{"formula": "CrOBr", "sg": "Pmmn", "case": "sheet, 2 layers", "xc": "r2SCAN+rVV10", "largest single-site spin moment (m_max) [μB]": 2.927}
{"formula": "Ta3Ge2Si4", "sg": "C222", "case": "(001) facet, 13.2 Å thin film", "xc": "PET-OMat-S (machine-learned potential)", "specific surface energy [J m-2]": 2.1}
{"formula": "BiSb3SeTe5", "sg": "Cm", "case": "neutral Sb-on-Te antisite (site 2 of 5), 30-atom supercell, referenced to the pure elements", "xc": "r2SCAN+rVV10", "remark": "doubtful: it includes the strain energy of another functional's geometry", "defect formation enthalpy ΔHf [eV]": 0.7}
{"formula": "HfMoO5", "sg": "Pmn2_1", "case": "(100) facet, 3.8 Å thin film", "xc": "DFT-PBEsol", "specific surface energy [J m-2]": 0.4}
{"formula": "CoNiGe2Si2", "sg": "R-3m", "xc": "DFT-PBEsol", "calculated band gap [eV]": 0.0}
{"formula": "InS", "sg": "C2/m", "case": "freestanding sheet, 3L", "xc": "PBE+D3(BJ)", "calculated band gap [eV]": 1.8, "experiment": "bulk InS (orthorhombic, Pnnm): band gap = 2.07 eV (4.2 K)"}
{"formula": "MoSe2", "case": "P substituting for Se in a sheet, 12.5% P", "xc": "DFT-r2SCAN", "remark": "doubtful", "total spin magnetic moment of the cell [μB]": 1, "largest single-site spin moment (m_max) [μB]": 0.171}
{"formula": "rock-salt PbSe", "sg": "Fm-3m", "case": "(110) surface, 13.1 Å film", "xc": "DFT-PBE", "E_vac − E_CBM [eV]": 3.8, "experiment": "PbSe (Fm-3m): electron affinity = 4.2 eV"}
{"formula": "InGa2SbAs2", "sg": "P3m1", "case": "(11-20) facet, 8.6 Å thin film", "xc": "DFT-PBE", "ionization energy [eV]": 4.8}
{"formula": "ordered AlP0.5As0.5", "sg": "R3m", "case": "neutral P-on-As antisite, 28-atom supercell under +4.5% (0001) biaxial strain ({111} of the parent cubic lattice)", "xc": "DFT-PBEsol", "avg. 1NN radial relaxation around the defect (+ outward, − inward) [angstrom]": -0.065, "maximum change in position of a host atom [angstrom]": 0.066}
{"formula": "HfNbCN", "sg": "R3m", "case": "(11-20) surface, 9.6 Å film", "xc": "DFT-PBEsol", "vacuum work function [eV]": 3.2}
{"formula": "ordered Mg0.5Zn0.5O", "sg": "R3m", "case": "N at the O position (next to 3 Mg and 1 Zn), biaxial ε∥ = +3% in (0001) ({111} in cubic indices), 1/14 substitution", "xc": "DFT-PBE", "a [angstrom]": 3.369, "c-axis lattice parameter [angstrom]": 15.56, "average of the 4 shortest interatomic distances from the doping site [angstrom]": 2.061, "change in cell volume per atom [%]": -0.064}
{"formula": "TaNbO5", "sg": "Pmc2_1", "case": "Mo at the Ta position, 1/4 substitution", "xc": "BLYP", "calculated largest eigenvalue gap in the neighborhood of the Fermi level [eV]": 2.088, "calculated HOMO-LUMO gap [eV]": 0.000}
{"formula": "ordered In0.5Ga0.5B3Sb4", "sg": "Amm2", "xc": "DFT-PBE", "density [g cm⁻³]": 5.911, "average distance from each atom to its closest neighbor [angstrom]": 2.357, "a [angstrom]": 7.926, "cell length b [angstrom]": 7.759, "c-axis lattice parameter [angstrom]": 11.18, "mean interatomic distance between indium and its 4 nearest neighbouring atoms [angstrom]": 2.707}
{"formula": "PdNi5", "sg": "C2/m", "xc": "DFT-PBEsol", "shortest interatomic distance [angstrom]": 2.399}
{"formula": "rock-salt BaTe", "sg": "Fm-3m", "xc": "DFT-r2SCAN", "calculated band gap [eV]": 1.8}
{"formula": "NaAg3Sb4Se7S", "sg": "R3m", "xc": "BLYP", "remark": "doubtful: it includes the strain energy of another functional's geometry", "energy relative to the composition-weighted average of Ag4Sb4Se7S and Na4Sb4Se7S in their R3m forms [meV/atom]": 3.393}
{"formula": "ordered Hf0.5Zr0.5STe0.5Se0.5", "case": "freestanding sheet", "xc": "DFT-PBEsol", "average distance from each atom to its closest neighbor [angstrom]": 2.615, "height difference Δz between the highest and lowest atoms [angstrom]": 3.838, "a [angstrom]": 7.361, "cell length b [angstrom]": 12.82, "mean interatomic distance between selenium and its 3 nearest neighbouring atoms [angstrom]": 2.668, "mean interatomic distance between tellurium and its 3 nearest neighbouring atoms [angstrom]": 2.868}
{"formula": "ScGaAl2O6", "sg": "R3", "xc": "DFT-PBE", "calculated band gap [eV]": 4.4}
{"formula": "cubic Laves phase LaAl2", "sg": "Fd-3m", "xc": "DFT-PBE", "average volume per atom [A^3/atom]": 23}
{"formula": "ordered Cd0.5Zn0.5Se0.5Te0.5", "sg": "R3m", "case": "(11-20) facet, 12.7 Å thin film", "xc": "PBE+D4", "calculated band gap [eV]": 1.2}
{"formula": "InGaAlAs3", "sg": "Pmm2", "case": "neutral Ga-on-In antisite (site 2 of 2), 24-atom host supercell", "xc": "DFT (LDA)", "avg. 1NN radial relaxation around the defect (+ outward, − inward) [angstrom]": -0.123, "maximum change in position of a host atom [angstrom]": 0.129}
{"formula": "In5P2AsSb2", "sg": "Cm", "case": "neutral Sb vacancy (site 1 of 2), 30-atom cell", "xc": "DFT-PBEsol", "calculated HOMO-LUMO gap [eV]": 0.000}
{"formula": "NaLiMg2V2O8", "sg": "Amm2", "xc": "CHGNet 0.3.0 (machine-learned potential)", "speed of sound (shear waves, polycrystal) [km/s]": 2.843, "Debye temperature from elastic constants [K]": 416.3}